SiH(NMe2)3 adsorbed on bare monoclinic HfO2(001), coverage 0.95 per nm², intact | r²SCAN+rVV10 (remark: not checked against measurements; the surface is metastable, as it has a lower form; at best metastable, as a reacted form is lower in r2SCAN+rVV10; a bond of the surface opens) | adsorption energy E_ads (negative = exothermic) -2.54 eV
Ir(C2H4)2(acac) adsorbate on Ir(111) in the presence of 23.0 pre-adsorbed B atoms per nm², 1.61 nm² cell, acac: acetylacetonate | r²SCAN+rVV10//rev-vdW-DF2 (remark: the same calculation in rev-vdW-DF2 missed its lab check on clean surfaces; the layer has a lower arrangement that the search missed; the search may have missed a lower arrangement of the layer) | E_ads (negative if bound) -2.94 eV
trisilylamine adsorbed on Si(110), with one H on each top Si atom, coverage 0.80 per nm², intact | rev-vdW-DF2//r²SCAN+rVV10 (remark: not checked against measurements) | adsorption energy E_ads (negative = exothermic) -0.39 eV
Ru(EtCp)2 adsorbed on hydroxylated wurtzite ZnO(0001), with 5.6 bridging OH per nm², coverage 0.92 per nm², intact | rev-vdW-DF2//r²SCAN+rVV10 (remark: not checked against measurements; the slab has an unscreened polarization field) | adsorption energy E_ads (negative = exothermic) -0.86 eV
Zr(NEtMe)4 adsorbed on fluorinated rutile SnO2(110), with 4.7 terminal F and 4.7 bridging F per nm², coverage 0.58 per nm², intact | r²SCAN+rVV10 (remark: not checked against measurements; a lower structure may have been missed; depends on the slab's thickness; at best metastable, as a reacted form is lower in r2SCAN+rVV10) | adsorption energy E_ads (negative = exothermic) -3.02 eV
SiHCl3 adsorbed on Si-terminated tetragonal MoSi2(112) precovered with 1.8 C6H6 per nm², 1.65 nm² cell | r²SCAN+rVV10//rev-vdW-DF2 (remark: the same calculation in rev-vdW-DF2 missed its lab check on clean surfaces) | E_ads (negative if bound) -0.60 eV
hexafluorobutadiene adsorbed on Si0.5Ge0.5(100), with OH on each dimer's Si and H on its Ge, on alternate sides of the row, coverage 0.82 per nm², intact | rev-vdW-DF2//r²SCAN+rVV10 (remark: not checked against measurements; one random arrangement of the alloy; at best metastable, as a reacted form is lower in r2SCAN+rVV10) | adsorption energy E_ads (negative = exothermic) -0.39 eV
Al(CH3CH(CH2)CH3)2(iPr-amd) adsorbed on Al-terminated Ni2Al3(10-11), iPr-amd: N,N'-diisopropylacetamidinate | rev-vdW-DF2 (remark: this method missed its lab check; some starts fell apart, so it may be short-lived) | E_ads (negative if bound) -1.64 eV | reaction energy to form it from solid aluminum and gaseous CH4, NH3 and H2 8.86 eV
Br* on Si-terminated TaSi2(10-12) pre-covered with 7.9 Br nm⁻², 1.53 nm² cell | rev-vdW-DF2 (remark: this method missed its lab check on clean surfaces; the surface itself rearranges; the layer rearranges into a higher form than its reference, and a lower one may exist; an adsorbed state may be short-lived; the layer has a lower arrangement that the search missed; may include a further rebuilding of the surface) | E_ads (negative if bound) -1.67 eV | adsorption energy penalty vs. the clean surface (positive = weaker binding) 1.49 eV
(CH3)3CNH2 adsorbed on Ru(0001) precovered with 1.3 hfac per nm², 1.59 nm² cell, hfac: hexafluoroacetylacetonate | optB88-vdW//rev-vdW-DF2 (remark: the same calculation in rev-vdW-DF2 missed its lab check on clean surfaces) | E_ads (negative if bound) -2.16 eV
Ru(CO)4 adsorbed on Ru/Si-terminated CsCl-type RuSi(110) precovered with 16.5 Ru per nm², 0.97 nm² cell | optB88-vdW//rev-vdW-DF2 (remark: the same calculation in rev-vdW-DF2 missed its lab check on clean surfaces; the program warned about an electronic state; an adsorbed state may be short-lived; it may split as it lands) | E_ads (negative if bound) -5.07 eV
ZrCp(NMe2)3 adsorbed on bare bixbyite In2O3(111), coverage 0.56 per nm², intact | rev-vdW-DF2//r²SCAN+rVV10 (remark: not checked against measurements) | adsorption energy E_ads (negative = exothermic) -2.18 eV